First-principles data

Crystal	Case	Functional	Remark	log10 uptake-rate ratio, Ru(0001) over SiO₂, at 250 °C (lower bound)	log10 uptake-rate ratio, Ru(0001) over SiO₂, at 350 °C (lower bound)	Upper bound on log10 of the uptake-rate ratio, Ru(0001) to SiO₂, at 250 °C	Upper bound on log10 of the uptake-rate ratio, Ru(0001) to SiO₂, at 350 °C
bare Ru(0001) vs. a-SiO₂ (4.1 OH/nm²)	initial uptake of tricarbonyl(trimethylenemethane)ruthenium after the inhibitor 1,3-dimethylimidazol-2-ylidene (100 Pa; a layer with a one-molecule gap in each cell wherever it stays, which leaves SiO2 with none), precursor partial pressure 10 Pa	transition-state theory on optB88-vdW//r2SCAN+rVV10 (no better than guessing on published processes)	r2SCAN+rVV10 missed its lab check on sticking probabilities; first steps on ideal surfaces, not a film's selectivity; one patch of a glass that a learned potential made; the limits are for a further step that takes 1 s or no time; the reference surface relaxed to a lower form; the slab has a lower form; this approach missed its lab check on selectivity; uptake on Ru(0001) is rough; uptake on SiO2 may be too high	-2.5	-2.0	-0.2	1.9